DFT results

r2SCAN+rVV10 gives the reaction AlMe3 → AlMe2* + Me* (dissociative adsorption) on InP(110) surface, no adsorbates or surface termination groups (1.47 nm² cell) a Al-P distance at the transition state (a bond that the reaction forms) of 2.34 Å, a C-In distance at the transition state (a bond that the reaction forms) of 2.22 Å, a Al-C distance at the transition state (a bond that the reaction breaks) of 2.79 Å and a lower bound on the transition state's imaginary frequency of 59 cm-1.

HSE06 on r2SCAN geometries predicts that an O atom (bonded to 1 In and 3 Ga; 2.87 Å from the defect) at an O vacancy with one H 2.4 Å away (charge -1; as H on metal; the missing O was bonded to 1 In and 2 Ga; the metals nearest to the vacant site are Ga at 1.3 Å, In at 1.9 Å, Ga at 2.2 Å, Ga at 3.6 Å and In at 3.6 Å) in amorphous In-Ga oxide (In:Ga = 1:1) (remark: such values missed their lab check; a learned potential made the glass; metals trap two of the electrons, and in HSE06 such forms are almost never as stable as charge +1) has a quadrupole coupling C_Q of ¹⁷O of 4.14 MHz.

DFT-PBEsol gives the band of the O-H stretch of OH bonded to two Hf (the lower in wavenumber of 2 such; one mode per cell) at the reacting site before the step O-H* + O-HfCl3* → (O)2HfCl2* + HCl (earlier: HfCl4 binds at O-H and loses Cl as HCl) on a-HfO2 (6.7 OH/nm²) (1.2 nm² cell) (remark: one small patch, and a learned potential made the glass) a mean length of the stretching bonds of 0.977 Å.

DFT-PBEsol gives Mo_Al substitution at the Σ3 (111)[1-10] STGB in CsCl-type NiAl (1.76 solute atoms per nm²) (remark: not checked against measurements) a segregation energy from the same sort of site in bulk NiAl (negative if bound) (most stable site) of -0.74 eV.